DFT results

Formula	Symmetry	Functional	Remark	Result	measured
Cd2TiGeO6	R3	MACE-MPA-0 (machine-learned potential)	-	elastic tensor component C44 28.65 GPa	-
Fe6PtNi	P4/mmm	PET-OMat-S (machine-learned potential)	doubtful: it relaxed to a cell whose proportions differ from the given one's by over 8%	elastic tensor component C44 96.09 GPa; Poisson's ratio νH in the Hill approximation 0.338; longitudinal wave velocity of the polycrystalline aggregate 4.489 km/s; transverse acoustic velocity vT in polycrystalline form 2.219 km/s; Debye temperature from elastic constants 321.7 K	-
HgMnSeTe	P3m1	MACE-MPA-0 (machine-learned potential)	-	elastic tensor component C44 11.77 GPa; Poisson's ratio νH in the Hill approximation 0.342; longitudinal wave velocity of the polycrystalline aggregate 3.028 km/s; transverse acoustic velocity vT in polycrystalline form 1.486 km/s; Debye temperature from elastic constants 157.2 K	-
In2AlSb2As	P3m1	LDA	-	elastic tensor component C44 23.30 GPa; Poisson's ratio νH in the Hill approximation 0.288; HV (empirical estimate) 3.955 GPa; longitudinal wave velocity of the polycrystalline aggregate 4.062 km/s; transverse acoustic velocity vT in polycrystalline form 2.215 km/s; Debye temperature from elastic constants 237.2 K	-
Li (metallic lithium)	Im-3m	LDA	-	elastic tensor component C44 14.20 GPa	C44 8.78 GPa (bcc, single crystal, 298 K)
ordered ZnS0.2Te0.8	I4/mmm	PET-OMat-S (machine-learned potential)	-	elastic tensor component C44 3.81 GPa	-
VNbC2	P-6m2	MACE-MPA-0 (machine-learned potential)	-	elastic tensor component C44 90.74 GPa; Poisson's ratio νH in the Hill approximation 0.342; longitudinal wave velocity of the polycrystalline aggregate 8.391 km/s; transverse acoustic velocity vT in polycrystalline form 4.116 km/s; Debye temperature from elastic constants 627.6 K	-
LaRh2InSn	I4mm	MACE-MPA-0 (machine-learned potential)	-	elastic tensor component C44 11.53 GPa; Poisson's ratio νH in the Hill approximation 0.407; longitudinal wave velocity of the polycrystalline aggregate 3.134 km/s; transverse acoustic velocity vT in polycrystalline form 1.241 km/s; Debye temperature from elastic constants 147.4 K	-
TaAl5	P6322	PET-MAD-S 1.6 (machine-learned potential)	-	elastic tensor component C44 73.56 GPa	-
Pt	Fm-3m	LDA	-	elastic tensor component C44 83.20 GPa	C44 76.5 GPa (fcc)
Li3As (trilithium arsenide)	P63/mmc	PET-OMAD-S (machine-learned potential)	-	elastic tensor component C44 19.99 GPa; Poisson's ratio νH in the Hill approximation 0.163; longitudinal wave velocity of the polycrystalline aggregate 5.431 km/s; transverse acoustic velocity vT in polycrystalline form 3.448 km/s; Debye temperature from elastic constants 450.4 K	-
InGa2As2Sb	P3m1	MACE-MPA-0 (machine-learned potential)	-	elastic tensor component C44 18.89 GPa; Poisson's ratio νH in the Hill approximation 0.309; HV (empirical estimate) 3.022 GPa; longitudinal wave velocity of the polycrystalline aggregate 3.727 km/s; transverse acoustic velocity vT in polycrystalline form 1.959 km/s; Debye temperature from elastic constants 215.0 K	-